DFT results

Within DFT (PBEsol), CuFeS2 (I-4) (+4.5% uniaxial strain along [001], other dimensions held) is found to have a nearest-neighbor distance averaged over all atoms of 2.241 Å, a shortest center-to-vertex distance in the S coordination polyhedron of 2.225 Å and a first-shell S bond distance (max.) of 2.288 Å.
Within DFT (PBEsol), MgSr2BaAs2O (I4mm, tetragonal) is found to have a calculated band gap E_g of 1.1 eV.
Within PET-OMat-S (machine-learned potential), FeCr3Ta2 (R-3m, rhombohedral) is found to have a frequency of the lowest Γ-point optical mode (negative values denote imaginary frequencies) of 133.7 cm-1.
Pt2S2SeTe (P21/m) (at 2 GPa) was studied in r2SCAN+D3(BJ), where its cell parameter a equals 4.989 Å, its unit-cell parameter b equals 3.722 Å, its lattice constant c equals 12.83 Å, its crystallographic density D_x equals 9.216 g cm⁻³, its nearest-neighbor distance averaged over all atoms equals 2.451 Å and its shortest center-to-vertex distance in the Te coordination polyhedron equals 2.614 Å.
C40 TiSi2 (+0.5% axial strain in the [1-100] direction) was studied in PBEsol+DMFT, where its maximum dynamically screened moment of a d shell in the paramagnetic state equals 0.072 Bohr magnetons, its maximum instantaneous local moment of a d shell equals 1.636 Bohr magnetons and its mass enhancement factor equals 1.095.
Within DFT (r2SCAN), RhPt5Ag4 (P4/mmm) is found to have a V/N of 16 Å^3/atom.
Within PET-OMAD-S (machine-learned potential), CdHf4C3 (P6_3/mmc, hexagonal) is found to have a frequency of the lowest Γ-point optical mode (negative values denote imaginary frequencies) of 22.89 cm-1.
Within DFT (PBEsol), monoclinic Cr3Te4 is found to have a formation energy from the elements of -0.1 eV atom⁻¹.
V2MgO4 (I4_1/amd, tetragonal) (pressure: 10 GPa) was studied in DFT (r2SCAN), where its magnetization M equals 0.0 μ_B/atom.
Within DFT (r2SCAN), Ba2InGaO5 (Cm) (+1% biaxial strain in the (001) plane) is found to have a harmonic average of the effective mass of holes over crystal directions of 3.679 m_e, an E_strain of 1.411 meV per atom and a direction-averaged in-plane stress σ_ip (positive for tension) of 1.507 GPa.
2H-AlAgO2 (under +2.4% shear between [11-20] and [1-100]) was studied in WC (remark: doubtful), where its harmonic average of the effective mass of holes over crystal directions equals 2.246 m_e.
CrRb3Te4 (I-43m, cubic) ((001) plane strained biaxially by -1.5%, remaining dimensions unchanged) was studied in hybrid DFT (HSE06), where its maximum spin magnetic moment on a single atom equals 2.923 Bohr magnetons.
ordered Hf0.5Ti0.5Rh3 (P4/mmm, tetragonal) (-2.4% (001) biaxial strain) was studied in hybrid DFT (HSE06), where its density of states within about 0.2 eV of the Fermi energy equals 0.580 states/eV per atom and its direction-averaged in-plane stress σ_ip (positive for tension) equals -11.14 GPa.
When Mg2GeSe4 (orthorhombic, Pnma) is measured, the band gap is 2.02 eV (single crystal). Within LC-ωPBE, Mg2GeSe4 (Fd-3m, cubic) is found to have a calculated band gap E_g of 5.1 eV.
GaPtCr (P3m1, trigonal) was studied in MACE-MPA-0 (machine-learned potential), where its V/N equals 15 Å^3/atom.
cubic antiperovskite Ca3GeO (Pm-3m) (+1% biaxial strain in the (001) plane) was studied in DFT (r2SCAN), where its crystallographic density D_x equals 3.254 g cm⁻³, its nearest-neighbor distance averaged over all atoms equals 2.561 Å, its shortest center-to-vertex distance in the O coordination polyhedron equals 2.349 Å, its first-shell O bond distance (max.) equals 2.381 Å and its (001) out-of-plane strain equals -0.361 %.